First-principles data

| compound | method | remark | log10 k_HPL (triplet pathway, T = 100 °C, k in cm³/molecule/s) | log10 k_HPL (triplet pathway, T = 200 °C, k in cm³/molecule/s) | log10 k_HPL (triplet pathway, T = 300 °C, k in cm³/molecule/s) | log10 k_HPL (triplet pathway, T = 400 °C, k in cm³/molecule/s) |
|---|---|---|---|---|---|---|
| the gas-phase silylation CoCp(CO)2 + SiH4 → Co(SiH3)(CO)2 + CpH | transition-state theory with Eckart tunneling on PW6B95-D3(BJ)//ωB97X-D3(BJ) | not checked against measurements; needs a change of spin, so may be far slower | -35.3 | -30.4 | -27.1 | -24.8 |